Simulation summary

Within a learned potential, on a structure that it relaxed and DFT didn't, LiC9 in P6/mmm (partner: Mg(0001)) is found to have a work of adhesion to Mg(0001) by a learned potential, on a structure that it relaxed and DFT didn't of 0.51 J/m² and a wetting ratio with Mg(0001) by a learned potential, on a structure that it relaxed and DFT didn't of 0.40.